1. gaseous RuH2F⁻, triplet, anion of: fluorodihydridoruthenium: PBE0-D3(BJ)//ωB97X-D3(BJ) (remark: the singlet is spin-contaminated, so the true gap is probably about twice this) singlet–triplet electronic energy gap (E$_S$ − E$_T$) 0.41 eV
2. gaseous TiBr3⁻, triplet, anion of: titanium tribromide: r2SCAN-D4//ωB97X-D3(BJ) (remark: the singlet is spin-contaminated, so the true gap is probably about twice this) singlet–triplet electronic energy gap (E$_S$ − E$_T$) 0.30 eV
3. gaseous Se(SiMe3)⁺, triplet, cation of: (trimethylsilyl)selenium: r2SCAN-D4//ωB97X-D3(BJ) (remark: the singlet is spin-contaminated, so the true gap is probably about twice this) singlet–triplet electronic energy gap (E$_S$ − E$_T$) 0.33 eV
4. gaseous NbO(OMe), name: methoxooxoniobium: B2GP-PLYP-D3(BJ)//ωB97X-D3(BJ) (remark: the singlet is spin-contaminated, so the true gap is probably about twice this) singlet–triplet electronic energy gap (E$_S$ − E$_T$) 0.17 eV
5. gaseous MoOCl(OMe), name: chloro(methoxo)oxomolybdenum: ωB97M-V//ωB97X-D3(BJ) (remark: the singlet is spin-contaminated, so the true gap may differ much) singlet–triplet electronic energy gap (E$_S$ − E$_T$) 0.19 eV
6. gaseous IrS3⁻, triplet, anion of: iridium trisulfide: ωB97M-V//ωB97X-D3(BJ) (remark: the singlet is spin-contaminated, so the true gap is probably about twice this) singlet–triplet electronic energy gap (E$_S$ − E$_T$) 0.31 eV
7. gaseous WS2, name: tungsten disulfide: r2SCAN-D4//ωB97X-D3(BJ) (remark: the singlet is spin-contaminated, so the true gap may differ much; a ground state's spin is unsure) singlet–triplet electronic energy gap (E$_S$ − E$_T$) 0.11 eV
8. gaseous OsO2, name: osmium dioxide: ωB97M-V//ωB97X-D3(BJ) (remark: the singlet is spin-contaminated, so the true gap is probably about twice this) singlet–triplet electronic energy gap (E$_S$ − E$_T$) 0.23 eV
9. gaseous AuS⁺, triplet, cation of: gold monosulfide: ωB97M-V//ωB97X-D3(BJ) (remark: the singlet is spin-contaminated, so the true gap is probably about twice this) singlet–triplet electronic energy gap (E$_S$ − E$_T$) 0.41 eV
10. gaseous WOI2, name: diiodooxotungsten: ωB97M-V//ωB97X-D3(BJ) (remark: the singlet is spin-contaminated, so the true gap may differ much) singlet–triplet electronic energy gap (E$_S$ − E$_T$) 0.16 eV
11. gaseous W(PF3)2, name: bis(trifluorophosphine)tungsten: PBE0-D3(BJ)//ωB97X-D3(BJ) (remark: the singlet is spin-contaminated, so the true gap may differ much) singlet–triplet electronic energy gap (E$_S$ − E$_T$) 0.23 eV
12. gaseous IrF3(NH2)⁺, triplet, cation of: amidotrifluoroiridium: r2SCAN-D4//ωB97X-D3(BJ) (remark: a ground state's spin is unsure) singlet–triplet electronic energy gap (E$_S$ − E$_T$) 0.37 eV
13. gaseous WCl2(OH)⁻, triplet, anion of: dichloro(hydroxo)tungsten: ωB97M-V//ωB97X-D3(BJ) (remark: the singlet is spin-contaminated, so the true gap is probably about twice this; a ground state's spin is unsure) singlet–triplet electronic energy gap (E$_S$ − E$_T$) 0.36 eV
14. gaseous Nb(NH2)4⁻, triplet, anion of: tetraamidoniobium: r2SCAN-D4//ωB97X-D3(BJ) (remark: a ground state's spin is unsure; the ion is at best metastable) singlet–triplet electronic energy gap (E$_S$ − E$_T$) 0.08 eV
15. gaseous MoCp⁺, triplet, cation of: (cyclopentadienyl)molybdenum: PBE0-D3(BJ)//ωB97X-D3(BJ) (remark: the singlet is spin-contaminated, so the true gap is probably about twice this) singlet–triplet electronic energy gap (E$_S$ − E$_T$) 0.32 eV
16. gaseous SMe⁺, triplet, cation of: methanethiyl radical: B2GP-PLYP-D3(BJ)//ωB97X-D3(BJ) (remark: the singlet is spin-contaminated, so the true gap is probably about twice this) singlet–triplet electronic energy gap (E$_S$ − E$_T$) 0.44 eV